compound & system & method & remark & shortest bond length Hf-F [Å] & longest bond length Hf-F [Å] & shortest bond length Hf-O [Å] & longest bond length Hf-O [Å] \\
\hline
fluorinated monoclinic HfO2(-111), with 18.3 F per nm² & surface Hf atom (bonded to 5 F and 3 O; 1.8 Å below the surface's top heavy atom; one of 3 alike) & r2SCAN+rVV10 & the surface is metastable, as it has a lower form & 1.89 & 2.42 & 2.01 & 2.17 \\